DFT results

| crystal | space group | system | functional | remark | result |
|---|---|---|---|---|---|
| a-InZnO (In:Zn = 5:1) | - | H atom (of a hydroxyl; nearest O at 1.012 and 1.64 Å; its O has In at 2.14 Å (which has 5 O), Zn at 2.46 Å (5 O), In at 2.48 Å (6 O), In at 2.52 Å (6 O)) at interstitial H (charge -1; as a hydroxyl; nearest metals In at 2.6 Å, In at 2.7 Å, In at 2.8 Å, In at 2.9 Å and In at 2.9 Å) | LAK on r2SCAN geometries | such values missed their lab check, which had only other elements; a learned potential made the glass; it may ionize in a larger cell; metals trap two of the electrons, and in HSE06 such forms are almost never as stable as charge +1; includes a lasting rearrangement of the glass | quadrupole coupling C_Q of ²H 0.165 MHz; field-gradient asymmetry η 0.07 |
| nickel adatom on free-standing monolayer hexagonal BN | - | - | r2SCAN+rVV10 | not checked against measurements | formation energy when neutral (from fcc Ni) 4.19 eV |
| gas-phase reaction TiF4(CO) → TiF4 + CO | - | - | PBE0-D3(BJ) | - | Ti-C distance to the leaving ligand in the reactant 2.732 Å; total Wiberg-Mayer bond order to the leaving ligand 0.15; relaxed force constant of the bond that breaks 10 N/m; Bader charge on the leaving ligand in the reactant 0.04 e; electronic dissociation energy to unrelaxed fragments 26 kJ/mol |
| HF on bare beta-Mo2N(001) | - | not dissociated, surface concentration 0.69E14 cm-2 | r2SCAN+rVV10 | the surface is metastable, as it has a lower form | net Bader charge on the adsorbate -0.16 e; work function change on adsorption 0.10 eV |
| an isolated pair of neutral K and Ti atoms | - | lowest electronic state found, classical scattering by the repulsive part of the potential, Ti striking K at rest, by laboratory energy | scalar-relativistic r2SCAN | not checked against measurements | nuclear stopping cross section (at 222 eV) 380 eV Å²; nuclear stopping cross section (at 667 eV) 645 eV Å²; nuclear stopping cross section (at 2224 eV) 1050 eV Å²; nuclear stopping cross section (at 6673 eV) 1430 eV Å² |
| a-InGaZnO4 model prepared by cooling at 3 K/ps | - | O atom (bonded to 1 Ga and 2 Zn; 2.43 Å from the defect) at interstitial H (charge +1; as a hydroxyl; nearest metals Zn at 2.4 Å, In at 2.7 Å, Zn at 2.9 Å, Ga at 3.0 Å and Zn at 3.0 Å) | HSE06 on r2SCAN geometries | such values missed their lab check; a learned potential made the glass; includes a lasting rearrangement of the glass | quadrupole coupling C_Q of ¹⁷O -5.13 MHz |
| reaction chd* → cyclo[CH2CHCHCHCHCH]* + H* on Ru(0001) precovered with 1.9 (EtCp) per nm² | - | 1.59 nm² cell, chd: 1,3-cyclohexadiene | rev-vdW-DF2 | this method missed its lab check on clean surfaces' barriers | activation barrier from the adsorbed reactant 0.24 eV |
| 3C-SiC | F-43m | Y on Si's site, with the pure elements as reservoirs | rev-vdW-DF2 with HSE06 band edges | not converged with the cell's size; not checked against measurements | formation energy with Fermi level in mid gap 4.44 eV; most stable charge with Fermi level in mid gap -1 e |
| cubic rocksalt (B1) Al0.75Sc0.25N with 4.17% lanthanum substitution on the cation sublattice | - | σ = 0, single SQS configuration, Al34Sc12La2N48 | HSE06 on r2SCAN+rVV10 geometries | not checked against measurements | highest filled level relative to the wurtzite phase's (aligned at the anions) 1.06 eV; lowest empty level relative to the wurtzite phase's (aligned at the anions) -0.74 eV |
| a 3-atom Co cluster on α-cristobalite SiO2(101) with 4.9 Si-CH3 per nm² | - | - | r2SCAN+rVV10 | this method missed its lab check; reactions weren't searched for, so a lower one may exist | energy of a form that breaks surface bonds, relative to the lowest intact form -1.40 eV |
| gaseous GeMe3(OAc)⁻ | - | doublet, in loosely held pieces, anion of: (acetato)trimethylgermane | ωB97X-D3(BJ) | the ion is at best metastable | Hirshfeld charge on the Ge atom 0.23 e; Hirshfeld spin population on the Ge atom 0.71 |
| amorphous indium gallium zinc oxide with an atomic ratio of In:Ga:Zn = 1:4:1 | - | Ga atom (bonded to 5 O at 1.84 to 2.00 Å), pristine structure from quench run 2 | r2SCAN with semicore states | such values missed their lab check; a learned potential made the glass | quadrupole coupling C_Q of ⁷¹Ga 16.5 MHz |